Calculated properties

the reaction Co(acac)2(g) + 2/3 Si3H8(g) → CoSi2(s) + 2 CH3CCH(g) + 2 HCHO(g) + 2 CO(g) + 11/3 H2(g), acac: acetylacetonate
functional: optB88-vdW//rev-vdW-DF2
remark: this method missed its lab check, putting depositions too far uphill
reaction energy from total electronic energies: 6.77 eV
thermodynamic driving force as ΔG of reaction at 200 °C, each gas at 1 bar: 0.47 eV
thermodynamic driving force as ΔG of reaction at 300 °C, each gas at 1 bar: -0.66 eV
thermodynamic driving force as ΔG of reaction at 400 °C, each gas at 1 bar: -1.80 eV

Sn-doped polar orthorhombic HfO2 (Pca2₁) with Sn on 18.8% of cation sites, stress-free, one quasi-random Hf26Sn6O64 cell, single domain, axis 1 the long one and 3 along the polarization as counted from fluorite
functional: HSE06
remark: not checked against measurements
e33: -2.83 C/m2
e31: -4.91 C/m2
e32: -2.36 C/m2
e15: -0.85 C/m2
e24: 0.19 C/m2

R-type H-MoTe2 homobilayer with AbA BcB registry, at +4% biaxial strain, sites lettered from the bottom, anions in capitals
functional: HSE06 on r2SCAN+rVV10 geometries
remark: not checked against measurements
splitting between the two highest valence bands at K: 78 meV
mean on-site electrostatic potential of the top layer with respect to that of the bottom layer: -68.7 mV

the 180° domain wall on (10-10) in wurtzite GaN, the zigzag inversion boundary IDB*, at +4% biaxial strain across the polar axis
functional: r2SCAN+rVV10
average gallium bond length within a domain: 1.985 angstrom
avg. Ga bond length, DW region: 1.983 angstrom
mean Ga bond length at the transition state for domain-wall motion: 1.997 angstrom

amorphous indium gallium zinc oxide with an atomic ratio of In:Ga:Zn = 1:2:1, O vacancy (charge +1; the missing O was bonded to 2 Ga and 1 Zn; nearest metals Zn at 1.8 Å, Ga at 1.8 Å, Ga at 2.9 Å, Ga at 3.2 Å and Ga at 3.2 Å)
functional: r²SCAN
remark: not checked against measurements; a learned potential made the glass; this form is never the stable one in HSE06
standard deviation of the full EPR spectrum due to In, Ga and H hyperfine splittings: 87.6 mT
overall ESR hyperfine broadening from In, Ga and H nuclei (standard deviation σ, single dominant nucleus excluded): 7.6 mT
spin PR (fraction of the ~170-atom supercell): 0.033

amorphous indium gallium zinc oxide with an atomic ratio of In:Ga:Zn = 1:3:6, Zn atom (neighbours O at 1.90, 1.97 and 1.98 Å; nearest metal Ga at 2.79 Å; 1.99 Å from the defect) at an O vacancy (charge +1; the missing O was bonded to 1 Ga and 3 Zn; nearest metals Ga at 1.6 Å, Zn at 2.0 Å, Zn at 2.0 Å, Zn at 2.6 Å and Zn at 3.5 Å)
functional: HSE06 on r2SCAN geometries
remark: not checked against measurements; a learned potential made the glass; the isotropic part lacks core polarization; this form is never the stable one in HSE06
isotropic part of the ⁶⁷Zn hyperfine interaction: 83.9 MHz
principal ⁶⁷Zn hyperfine coupling constant of smallest magnitude: 73.0 MHz
intermediate-magnitude principal component of the zinc-67 hyperfine interaction: 79.9 MHz
largest-magnitude principal value of the ⁶⁷Zn hyperfine tensor: 98.7 MHz

bare Si(001)-2×1, band of the bend of SiH bonded to three Si (2 modes per cell) at the reacting site after the step SiH2Cl2(g) → SiHCl2* + H* (at the two atoms of one dimer (bare Si and bare Si)), 2.4 nm² cell
functional: PBEsol
remark: the product may have lower forms
mean harmonic wavenumber weighted by IR intensity: 580 cm-1

free sheet of graphene, one impact of a neutral 35 eV Ar atom, incident along the normal, on a line that passes 1.10 Å from C at the top and 1.11 Å from C at the top, slab at 0 K, depths below the host's highest atom, negative above it
functional: r2SCAN molecular dynamics
remark: one trajectory, not a mean
potential energy gained by the system at time 1 fs: -0.02 eV
potential energy gained by the system at time 6 fs: 0.38 eV
potential energy gained by the system at time 11.1 fs: 3.39 eV
potential energy gained by the system at time 16.7 fs: 13.38 eV
potential energy gained by the system at time 19.5 fs: 17.83 eV
potential energy gained by the system at time 27.1 fs: 19.98 eV

clean Ru(0001), reaction [C6H15O3Si]* + HfI4 → I* + [C6H15O3Si]HfI3* at a full inhibitor layer of trimethoxy(propyl)silane (bound by Si(nPr)(OMe)3 → SiC6H15O3* + ½ H2; 1.9 per nm²), 1.57 nm² cell
functional: optB88-vdW//r2SCAN+rVV10
remark: not checked against measurements; other bonds change too
energy change of reaction from isolated reactants to adsorbed products: -2.77 eV

ferroelectric LiTaO3, point defect Al(i)
functional: HSE06
remark: the guest may have taken a host atom's site; this charge state isn't settled
nearest-neighbor Al-O distance (charge state +3): 1.89 angstrom
nearest-neighbor Al-O distance (charge state +2): 1.88 angstrom

layered hexagonal (held flat) AlN with Lu on 33.3% of the cation sites, clamped to the wurtzite phase's (0001) plane at -2% biaxial strain, one quasi-random Al32Lu16N48 cell
functional: LDA
remark: not checked against measurements
film energy relative to the wurtzite-type film: 431.2 meV per formula unit

low-density non-crystalline InGaZnO4 (mass density 4.75 g/cm³), metal atom (of those within 4 Å) whose 1s level changes most at interstitial H (charge +1)
functional: LAK on r2SCAN geometries
remark: such values missed their lab check, which had only other elements; a learned potential made the glass; some sites include a lasting rearrangement of the glass
mean abs(C_Q) of ¹¹⁵In over 11 sites where the atom is In: 271 MHz
minimum magnitude of the ¹¹⁵In quadrupolar coupling constant C_Q over 11 In sites: 173 MHz
largest ¹¹⁵In NMR quadrupolar coupling magnitude C_Q among 11 sites where the atom in question is indium: 360 MHz
SD (1σ) of abs(C_Q) for ¹¹⁵In over 11 In sites: 59 MHz
¹¹⁵In C_Q magnitude (mean of the 7 sites with 5 O neighbors): 281 MHz
¹¹⁵In C_Q magnitude (mean of the 3 sites with 6 O neighbors): 235 MHz

polar o-Hf0.5Zr0.5O2 with 6.25% of the cations replaced by Sr and 3.12% of the O sites left vacant as compensation, stress-free, one quasi-random Hf15Zr15Sr2O62 cell
functional: r2SCAN+rVV10
mean net Bader charge of Sr: 1.60 e
mean net Bader charge of Hf: 2.72 e
mean net Bader charge of Zr: 2.68 e
mean net Bader charge of O: -1.36 e

e + SbHF → F + SbH+ + 2e (dissociative ionization, gas phase)
functional: B2GP-PLYP-D3(BJ)//ωB97X-D3(BJ)
remark: not checked against measurements
thermochemical threshold at 0 K: 12.76 eV

B–Ne pair (neutral atoms, isolated), lowest electronic state found, head-on collision, by centre-of-mass energy
functional: scalar-relativistic LDA
remark: not checked against measurements
internuclear separation at closest approach for E = 1 eV: 1.589 angstrom
internuclear separation at closest approach for E = 3 eV: 1.269 angstrom
internuclear separation at closest approach for E = 10 eV: 0.985 angstrom
internuclear separation at closest approach for E = 30 eV: 0.779 angstrom
internuclear separation at closest approach for E = 100 eV: 0.575 angstrom
internuclear separation at closest approach for E = 300 eV: 0.3987 angstrom

excess Ga atom in non-crystalline W2N, relaxed from the largest voids, mean over sites
functional: PBEsol on r2SCAN geometries
remark: not checked against measurements; a learned potential made the glass; the glass settled further at some sites
E_sol (ref. bulk Ga): 0.11 eV